Calculated properties

SCAN run on Ge2N8SiSnZn4 [P1, No. 1] (remark: doubtful: it includes the strain energy of another functional's geometry) finished: mixing enthalpy with respect to Pc Zn2SnGeN4 and Pc Zn2SiGeN4 = -1.288 meV/atom